Calculated properties

Q: What does HISS give for the (001) facet of Sr₂AlO₄ in #139 (12.4 Å film)?
A: The electron work function is 5.14 eV.

Q: What does hybrid DFT (HSE06) give for the (101̄0) facet of TiV₂ in #194 (4.3 Å film)?
A: The electron work function is 4.04 eV.

Q: What does DFT (r2SCAN) give for the (110) facet of Ru₃GeSi₂ in #123 (4.2 Å film)?
A: The electron work function is 4.70 eV.

Q: What does DFT (r2SCAN) give for the (001) surface of Rh4Pt in I4/m (7.6 Å film)?
A: The electron work function is 5.26 eV.

Task: estimate the DFT (PBEsol) result for the (010) facet of La₂Fe₂Al₂C in #12 (10.5 Å film).
Answer: electron work function 3.65 eV

Q: What does AM05 give for the (10-11) surface of KRuO3 in R-3m (17.9 Å film)?
A: The electron work function is 2.89 eV.

Task: estimate the DFT (PBEsol) result for a (001) film of ScHfNi (about 8 Å thick (on the ordered crystal's own axes), with Si for the outermost Sc).
Answer: electron work function 4.01 eV

Q: What does r2SCAN+SOC give for the (101) facet of TaPt in #123 (9.2 Å film)?
A: The electron work function is 4.92 eV.

Q: What does DFT (PBEsol) give for the (101̄0) facet of Sc₂TiB₆ in #191 (9.3 Å film)?
A: The electron work function is 3.68 eV.

Task: estimate the DFT (r2SCAN) result for the (010) facet of Pb₄SnSSe₄ in #12 (6.4 Å film).
Answer: electron work function 3.93 eV

Q: What does DFT-LDA give for the (101) facet of CaRuP in #129 (10.4 Å film) (remark: doubtful: the cells may differ in a second way, such as a distortion that only some of them made, so their differences needn't come from the stated change)?
A: The electron work function is 3.44 eV.

Q: What does HISS give for the (101̄0) facet of Ca₃PdGa₃Ge₂ in #189 (17.9 Å film)?
A: The electron work function is 3.15 eV.